Co2AlSi (cobalt aluminum silicide) (space group P4/mmm, No. 123) by GAM -> volume 10.8 Å³ per atom
KInO2 (potassium indium oxide) (space group P6_3/mmc, No. 194) by DFT-r2SCAN -> volume 14.5 Å³ per atom
SnHfS2Te2 (space group P3m1, No. 156), uniaxial strain ∥ [11-20]: +2% by HSE06+D3(BJ) -> volume 25.8 Å³ per atom
cubic CdO2 (space group Pa-3, No. 205), (110) biaxial strain, ε = -3.6% by r2SCANh+SOC -> volume 12.0 Å³ per atom
Hf3N2O3 (space group Cmcm, No. 63) by PET-OMAD-S (machine-learned potential) -> volume 13.7 Å³ per atom
KGaSi (potassium gallium silicide) (space group P6_3/mmc, No. 194) by DFT (LDA) -> volume 25.7 Å³ per atom
Zn6SSeTe4 (space group P3m1, No. 156) by PET-MAD-S 1.6 (machine-learned potential) -> volume 26.0 Å³ per atom
intermetallic SnAuAgIn (space group P4_2/mmc, No. 131) by DFT-HSE06 -> volume 21.2 Å³ per atom